DFT results

crystal; symmetry; method; result
Mn₃Cs₂Br₈; C2/m; r2SCAN+U+rVV10; "m_h* along c 10 mₑ; b-axis hole mass m_h,b 16 mₑ"
HgTl₃K₃Br₈; R3̄m; r2SCAN+rVV10; "m* of holes parallel to the (001) plane 2.7 mₑ; m_h* along c 0.67 mₑ"
Pu₂NiO₈; C2/m; r²SCAN; "hole effective mass at 19° from the a axis 2.0 mₑ; b-axis hole mass m_h,b 2.1 mₑ; hole effective mass at 19° from the c* axis 6.6 mₑ"
Ag₃TlCs₂Cl₆; P4/mmm; r2SCAN+rVV10; m* of holes parallel to the (001) plane 0.47 mₑ
Cs₃AgSe₂O₈; P3̄m1; r²SCAN; "m* of holes parallel to the (001) plane 4.7 mₑ; m_h* along c 11 mₑ"
TlInC₂O₆; C2/c; r²SCAN; "m*_h (3° off [101]) 5.4 mₑ; b-axis hole mass m_h,b 7.0 mₑ; m*_h (11° off [101̄]) 9.7 mₑ"
Ga₃Sr₃SbSi₂O₁₄; P321; r²SCAN; "m* of holes parallel to the (001) plane 7.8 mₑ; m_h* along c 8.3 mₑ"
CsAt2; I4/mmm; r2SCAN+rVV10; "m* of holes parallel to the (001) plane 4.4 mₑ; m_h* along c 0.32 mₑ"
Co2IO6; P2/m; r2SCAN+U; "m*_h (19° off [101]) 7.3 mₑ; m*_h (23° off [101̄]) 25 mₑ"
Cu2HgSiSeS3; Cm; r²SCAN; "m_h* (⊥ bc plane) 0.48 mₑ; b-axis hole mass m_h,b 1.4 mₑ; m_h* along c 1.9 mₑ"
Cu₂CaO₄; Pbcm; r²SCAN; "a-axis hole effective mass 3.1 mₑ; m_h* along c 6.7 mₑ; b-axis hole mass m_h,b 20 mₑ"
Nb₆Ba₃Si₄O₂₆; P6̄2m; r²SCAN; "m* of holes parallel to the (001) plane 20 mₑ; m_h* along c 3.6 mₑ"
Fe₈CoZn₃O₁₆; P4̄m2; r2SCAN+U; m* of holes parallel to the (001) plane 1.4 mₑ
CeLiO₂; P2₁/c; r2SCAN+U; m*_h (∥ [101]) 19 mₑ
TiCs₃F₈; Cmcm; r²SCAN; m_h* along c 6.2 mₑ
V₂Zn₄O₉; P2₁; r²SCAN; "b-axis hole mass m_h,b 1.1 mₑ; m_h at 3° to [001] 16 mₑ"
AgAuF5; P-1; r²SCAN; "a-axis hole effective mass 0.54 mₑ; hole effective mass at 13° from the c* axis 3.8 mₑ; effective mass of holes at 20° to the ac-plane normal 5.3 mₑ"
InK₂P₂S₇; C2/m; r2SCAN+rVV10; "b-axis hole mass m_h,b 1.6 mₑ; hole effective mass at 23° from the c* axis 3.4 mₑ; m*_h (3° off [101̄]) 29 mₑ"
NpNa₂Cl₆; P4₂/mnm; r2SCAN+rVV10; "m* of holes parallel to the (001) plane 22 mₑ; m_h* along c 13 mₑ"
Lu6Ge4O17; P2/c; r²SCAN; "m_h* along c 1.1 mₑ; m_h* (⊥ bc plane) 23 mₑ"
In₄YNaS₈; R3m; r²SCAN; "m* of holes parallel to the (001) plane 2.0 mₑ; m_h* along c 5.0 mₑ"
TaSnScO₆; P4₂nm; r²SCAN; "m* of holes parallel to the (001) plane 1.8 mₑ; m_h* along c 2.1 mₑ"
C₁₂H₁₄CuN₄O₄; Fdd2; r2SCAN+rVV10; "b-axis hole mass m_h,b 26 mₑ; a-axis hole effective mass 30 mₑ"
Zn₃B₂O₆; C2/c; r²SCAN; "b-axis hole mass m_h,b 2.3 mₑ; m_h* along c 4.0 mₑ"